* α-quartz SiO2 (space group P3221), C on Si's site next to Mg on Si's site, in its lowest form at each charge: HSE06 (remark: depends on the cell's size; not checked against measurements) relaxation volume ΔV_rel of the 0 charge state -1.9 Å^3, strain derivative of the formation energy in charge state 0 under tensile biaxial strain in the (001) plane -116 meV/%, strain derivative of the defect formation energy for uniaxial stress along [100] (tensile strain positive), charge state 0, minimum over defect orientations -66 meV/%, strain sensitivity of the defect formation energy under [100] uniaxial tensile stress, signed maximum over orientations (q = 0) -34 meV/%
* m-hafnium(IV) oxide, H_i-Sc_Hf, charge -1, spin 1/2, about C1 symmetry, nucleus: Hf with 7 O at 2.08 to 2.24 Å, 3.34 Å from the atom with the most spin: DD-PBE0 on HSE06 geometries (remark: hardly checked against measurements for such a metal; this charge is never the stable one; the orbital term is left out, and may be large; the isotropic part lacks core polarization) A_iso(¹⁷⁷Hf) -12.9 MHz, dipolar ¹⁷⁷Hf hyperfine coupling constant T (A∥ = a_iso + 2T) 4.63 MHz
* monoclinic zirconium(IV) oxide, N_O, on the O site with 3 Zr neighbours at a mean 2.09 Å, net spin 0 μB at charge +5 and 1 μB at charge +4: r²SCAN (remark: it has rearranged away from the named sites; a lower electronic state was found; such values missed their lab check) ΔE_rel at q = +5, initial geometry q = +4 1.04 eV, SHR in charge state +5, from the geometry of charge state +4 23, effective harmonic phonon energy of the q = +5 potential energy curve in the +5/+4 configuration coordinate diagram 39 meV, ΔE_rel at q = +4, initial geometry q = +5 1.26 eV, SHR in charge state +4, from the geometry of charge state +5 26, effective harmonic phonon energy of the q = +4 potential energy curve in the +5/+4 configuration coordinate diagram 44 meV
* the gas-phase ligand exchange WBr5 + Al(CH3)3 → W(CH3)Br4 + Al(CH3)2Br: transition-state theory with Eckart tunneling on ωB97M-V//ωB97X-D3(BJ) (ωB97X-V for some structures) (remark: not checked against measurements; part of the path wasn't followed, so the barrier may be higher; overstated, as the saddle lies below the reactants; strong spin-orbit coupling is left out) decadic logarithm of the fraction of reactive collisions in the infinite-pressure limit at 100 °C -1.7, decadic logarithm of the fraction of reactive collisions in the infinite-pressure limit at 200 °C -2.6, decadic logarithm of the fraction of reactive collisions in the infinite-pressure limit at 300 °C -3.2, decadic logarithm of the fraction of reactive collisions in the infinite-pressure limit at 400 °C -3.5
* anatase (titanium(IV) oxide), Ni_Ti, charge -1, spin 1/2, about D2d symmetry, nucleus: Ti with 6 O at 1.85 to 1.99 Å, 3.75 Å from the atom with the most spin, mean of 4 alike: DD-PBE0 on HSE06 geometries (remark: hardly checked against measurements for such a metal) isotropic hyperfine parameter a for ⁴⁷Ti -0.86 MHz, ⁴⁷Ti anisotropic hyperfine coupling b (A∥ = a + 2b) -0.35 MHz
* alpha-aluminum(III) oxide (space group #167), Zn_Al-C_Al, in its lowest form at each charge: DD-r2SCAN (remark: the supercell may bias an open shell's anisotropy; not checked against measurements) slope of defect formation energy vs. (001) biaxial tensile strain, charge state -1, Fermi level at VBM -93 meV/%, strain derivative of the defect formation energy for uniaxial stress along [100] (tensile strain positive), charge state -1, EF at the VBM, minimum over defect orientations -42 meV/%, upper limit over orientations of the formation energy vs. tensile strain slope, uniaxial stress along [100], charge -1, Fermi energy at the valence band edge -17 meV/%
* solid Zr(C11H23N2)(C5Me5)Cl2 (C11H23N2 has SMILES CCN=C([N-]C(C)(C)C)C(C)(C)C), molecular crystal, space group P21/c, 8 formula units per primitive cell, an ordered model of a disordered crystal: rev-vdW-DF2 density ρ 1.398 g/cc, lattice parameter along the unique axis 18.595 Å
* fluorite calcium difluoride, F_i-Na_Ca, charge 0, atom: Na with 8 F at 2.18 to 2.81 Å, part of the defect: HSE06 ΔSCF on r2SCAN geometries (remark: such values missed their lab check, which had only other elements) ΔEB(Na 1s) relative to Na_Ca (q = -1) 0.52 eV